Computed values

Compound	Space group	Case	Theory	Remark	Result
aqueous cleavage of the Ge-H bond of GeH(GeH3)2-H (a cluster model of germanium) by water (helped by ethylenediamine)	-	3 additional explicit water molecules, 1 M etchant, direct pathway without an adduct, not the lowest path found	LC-ωPBE-D3(BJ)/SMD//B3LYP-D4	this method missed its lab check; ωB97M-V's barriers for Ge and SiGe are far above those from measured etch rates	Gibbs energy of activation at 25 °C taken as the largest increase from the reactants or any preceding minimum 156.7 kJ/mol
clean nickel (111) surface	-	ordered monolayer of the thiol C2H6S (R-SH → RS* + ½ H2, R = ethyl), packing density 5.5 molecules/nm², 2 per supercell	r²SCAN+rVV10 on rev-vdW-DF2 geometries	not checked against measurements	per-molecule reaction energy ΔE_r (from the uncoated surface and gaseous reactant, ΔE_r < 0 favorable) -1.90 eV; work function of the bare surface 5.02 eV
monoclinic hafnium oxide	#14	Mo_Hf, charge +1, spin 1/2, about C1 symmetry, nucleus: Hf with 7 O at 2.03 to 2.24 Å, 3.29 Å from the atom with the most spin	r²SCAN on HSE06 geometries	-	Voronoi spin population of the atom 0.001 electrons
encounter complex of TaCl5 and (CH3)3CNH2 in the gas-phase protolysis yielding Ta((CH3)3CNH)Cl4 and HCl	-	spin-zero state	PW6B95-D3(BJ)//ωB97X-D3(BJ)	not checked against measurements	enthalpy minus the summed enthalpies of the isolated reactants, all at 298 K -123.9 kJ/mol
polar orthorhombic (Pca2_1) HfO2, La on 12.5% of cation sites, Ce on 6.25% of cation sites, compensating O vacancies on 3.12% of O sites	-	no applied stress, one SQS realization with cell contents Hf26La4Ce2O62	r2SCAN meta-GGA	not checked against measurements; the polar phase is strongly distorted	ε_∞ (mean) 4.80
IGZO	#10	Re_Ga, Ga and Zn ordered in rows, charge +3, spin 1/2, about Cs symmetry, nucleus: Zn with 4 O at 1.91 to 2.10 Å, 3.34 Å from the atom with the most spin, mean of 2 alike	PBEsol on HSE06 geometries	-	quadrupole coupling constant of ⁶⁷Zn 19.4 MHz; Voronoi spin population of the atom 0.001 electrons
pristine (010) facet of Pnma NiSi (smallest lattice constant b)	-	C atom (bonded to O and S, and to Si of the surface) of intact adsorbed COS, θ = 0.89 nm⁻²	r²SCAN+rVV10	the thin slab distorts; the surface is metastable, as it has a lower form	bond distance R(C–O) 1.31 Å; bond distance R(C–S) 1.75 Å; C(adsorbate)-Si(surface) bond distance 1.90 Å; height above the topmost non-hydrogen atom of the adsorbate-free surface 1.3 Å
amorphous In-Zn-O with In:Zn = 2:1	-	Zn atom (bonded to 4 O at 1.88 to 2.02 Å), quenched sample no. 2, free of defects	HSE06 on r²SCAN geometries	such values missed their lab check; a learned potential made the glass	nuclear quadrupole coupling constant C_Q of ⁶⁷Zn 18.9 MHz
freestanding (112)-oriented tetragonal Hf0.5Zr0.5O2 (P42/nmc) thin film with a thickness of 8 cation layers	-	indexing cell: 3.6 × 3.6 × 5.2 Å, cation order: alternating Hf/Zr planes, biaxial strain: +3%, adsorbates: none	HSE06 on r²SCAN+rVV10 geometries	not checked against measurements; it may have no barrier to the lower form; only metastable; the k-mesh can miss a band edge	electron affinity from the bulk CBM, averaged over both surfaces 1.99 eV
freestanding (110)-oriented tetragonal ZrO2 (P42/nmc) thin film with a thickness of 4 cation layers	-	Miller indices refer to a 3.6 × 3.6 × 5.2 Å cell, 2 O per 26 Å² cell on each surface replaced by 2 F each	r²SCAN+rVV10	not checked against measurements	polymorph energy of the bulk from which the slab was cut, measured from the monoclinic (P21/c) bulk 60.9 meV per cation
Cu	Fm-3m	cleavage through a sheet of Hf on Cu sites in the (111) plane, 4.52 Hf per nm² or 1 per 4 primitive cells of the plane, neutral cell, cut between atomic planes 2.06 Å apart	r²SCAN+rVV10 on r²SCAN geometries	the same calculation in r2SCAN missed its lab check	segregation energy per Hf atom from the bulk to the relaxed fracture surface (negative for an embrittler) -0.52 eV; relative change in relaxed cleavage energy compared with the pristine crystal -10.1 %
plasma-free (thermal) ALD of Mo on Mo(110) (dosing order: CpMo(NO)(CO)2, O2, NH3)	-	doses: 10 Pa for 2 s then 100 Pa for 10 s then 100 Pa for 10 s, with 5 s purges	a mean-field microkinetic model on optB88-vdW//rev-vdW-DF2 (worse than guessing on published processes)	this model missed its lab check; the model has no sink for the precursor's carbon, so any that stays limits growth; saturation is unsure, as dense layers rebuild the surface; no growth of Mo, with solid MoO2 favoured; that may be false, as this functional puts deposition too far uphill	net Mo GPC at 100 °C 0.00 atoms/nm²; net Mo GPC at 200 °C 0.00 atoms/nm²
Σ21 (111) twist grain boundary in fcc Rh	-	-	r2SCAN meta-GGA	-	largest interstitial void radius, measured to the nearest nucleus 1.90 Å
wurtzite Al0.67Sc0.33N with 8.33% Y on the cation sublattice	-	film orientation (0001), +1% biaxial strain, Al28Sc16Y4N48 simulation cell, one quasi-random structure	r²SCAN+rVV10	-	density 3.577 g cm⁻³; effective polar phonon frequency (⊥ c) 574 cm⁻¹; c-axis effective polar phonon wavenumber 443 cm⁻¹
reaction HMe-amd* → Me-amd* + H* on Al/Co-terminated CoAl(110)	-	HMe-amd: N,N'-dimethylacetamidine, Me-amd: N,N'-dimethylacetamidinate	rev-vdW-DF2	-	length of the breaking N-H bond in the transition state 1.40 Å; absolute value of the transition-state imaginary frequency, frozen slab 988 cm⁻¹; total net Bader charge of the adsorbed species in the TS geometry -0.42 e; zero-point energy contribution to the forward activation barrier -0.18 eV
gas-phase reaction Co(acac)2 + HF → CoF(acac) + Hacac	-	acac: acetylacetonato	ωB97M-V//PBE0-D3(BJ)	not checked against measurements	reaction enthalpy at 298 K 79.8 kJ/mol; Gibbs free energy change of the reaction at 298 K and 1 bar 61 kJ/mol; Gibbs free energy change of the reaction at 500 K and 1 bar 47 kJ/mol; Gibbs free energy change of the reaction at 700 K and 1 bar 34 kJ/mol
single Sc atom on freestanding 1H-WS2 monolayer with an S divacancy formed by removing the top and bottom S atoms of one column	-	where the atom settles on the sheet	r²SCAN+rVV10	this method missed its lab check	distance from the sheet's mid-plane 2.16 Å
4H-silicon carbide	-	Re_C, 2a site, CN = 4 (Si), d_avg = 1.89 Å	HSE06 hybrid DFT	-	r_min(Re–C), charge state q = +3 2.22 Å; Re displacement from the ideal lattice site, charge state +3 0.98 Å; r_min(Re–Si), charge state q = +2 2.23 Å; Re displacement from the ideal lattice site, charge state +2 0.97 Å; r_min(Re–Si), charge state q = +1 2.21 Å; Re displacement from the ideal lattice site, charge state +1 0.98 Å
amorphous Al2O3 film on a β-Ga2O3(-201) substrate	-	O atom (bonded to 3 Al at 1.76 to 1.93 Å; 5.0 Å into the amorphous Al2O3 from the interface) in a stack	PBEsol ΔSCF on HSE06 geometries	atoms' shifts narrowly missed their lab check; one small model of the interface; the glass has partly ordered; includes this model's interface dipole	O 1s core-level shift (CLS) referenced to the mean binding energy within the β-phase Ga2O3 0.10 eV; initial-state part of the O 1s shift (relative to the mean line inside the β-Ga2O3) -0.86 eV; final-state (screening) part of the O 1s shift (relative to the mean line inside the β-Ga2O3) 0.96 eV
shorted capacitor of monoclinic (P21/c) HfO2 (001) between Si-ended CoSi2(001) electrodes	-	8 cation planes thick, clamped to the polar phase's lattice, twofold axis a along the polar phase's long axis, fluorite-type CoSi2 strained to fit the film, abrupt single-domain model	r²SCAN+rVV10	the same calculation in HSE06 missed its lab check; the electrode is strained by up to 5.6%	(φ_n,top + φ_n,bottom)/2 0.85 eV; hole injection barrier averaged over the top and bottom electrodes 3.75 eV
non-crystalline TiO2 with 4.1 surface OH groups per square nanometer	-	reaction [C6H5N]H* + Hf(NMe2)4 → [C6H5N]Hf(NMe2)3* + HNMe2 (Hf(NMe2)4 = tetrakis(dimethylamido)hafnium) at a full inhibitor layer of aniline (bound by aniline + OH* → C6H6N* + H2O; 2.7 per nm²), less one molecule per cell,, simulation cell cross-section 1.46 nm²	r²SCAN+rVV10	one patch of a glass that a learned potential made	shorter of the two reacting H-N distances at the TS 1.26 Å; max of the two reacting H-N distances at the TS 1.34 Å; shorter of the two reacting Hf-N distances at the TS 2.14 Å; max of the two reacting Hf-N distances at the TS 3.82 Å
glassy HfSiO4	-	reaction Hf-O + H2O → Hf-OH + H-O of one molecule with one Hf-O bond, 3-bond average, typical sites	PBE0-D3(BJ) on r²SCAN+rVV10 geometries	the same calculation in r2SCAN+rVV10 missed its lab check on reaction energies; a learned potential made the glass; the search is unsure in glasses with a metal; many such bonds gave no path; at some sites the attacked bond doesn't fully break	reaction energy relative to the gas-phase molecule and the pristine glass (negative = exothermic) -0.06 eV
the reaction CH3CHCH2* → CH3CHCH* + H* on Ir(111)	-	-	harmonic transition-state theory on optB88-vdW//rev-vdW-DF2	the same calculation in rev-vdW-DF2 missed its lab check on barriers	decadic logarithm of the forward rate coefficient in s⁻¹ at 200 °C 9.9; decadic logarithm of the forward rate coefficient in s⁻¹ at 300 °C 10.4; decadic logarithm of the forward rate coefficient in s⁻¹ at 400 °C 10.7; log10 of the reverse rate coefficient in s⁻¹ per surface site at 300 °C, for unit coverages of the reacting species 8.2; log10 of the reaction probability per gas-surface collision at 300 °C 0.0
bare AlN(10-10)	-	Cl atom (in ClMoO2; bonded to Mo, and to Al of the surface) of reacted MoO2Cl2 (split into ClMoO2 (on Al and N) and Cl (on Al)), coverage 1.08 per nm²	PBEsol ΔSCF on r²SCAN+rVV10 geometries	its lab check passed, but had no case like this; other products may be lower	Cl 2p3/2 core-electron binding energy (CEBE) from the adsorbate-free substrate's vacuum level on a scale anchored to one measured line 203.68 eV